DD-PBE0 on HSE06 geometries predicts that Ga on Al's site next to interstitial N in wurtzite AlN [P63mc] (charge +2, spin 1/2, about C1 symmetry, nucleus: N with 1 N at 1.18 Å and 1 Al at 1.94 Å, part of the defect and with the most spin) has an a_iso(¹⁴N) of 19.2 MHz, a nitrogen-14 anisotropic hyperfine parameter (A∥ − a)/2 of 32.5 MHz, a ¹⁴N quadrupole coupling constant e²qQ/h of 5.10 MHz and a Voronoi spin population of the atom of 0.569 electrons.
r²SCAN+rVV10 gives monoclinic (P21/c) Hf0.5Zr0.5O2 with Pr on 6.25% of the cation sites and compensating vacancies on 1.56% of the O sites (stress-free, one quasi-random Hf15Zr15Pr2O63 cell) a cell angle beta of 98.8 degrees and an average volume per cation of 35.30 Å^3.